DFT results

crystal  system  method  remark  C_Q (e²qQ/h) of ¹⁷O [MHz]  electric field gradient asymmetry parameter
amorphous InGaZnO4 with a low mass density of 5.53 g cm⁻³  O atom (bonded to 1 Ga and 3 Zn; 4.00 Å from the defect) at an O vacancy holding two H (charge 0; as two H on metals; the missing O was bonded to 2 In and 1 Zn; nearest metals In at 2.0 Å, Zn at 2.1 Å, In at 2.1 Å, Zn at 3.6 Å and Zn at 3.6 Å)  r2SCAN  such values missed their lab check; a learned potential made the glass  2.82  0.88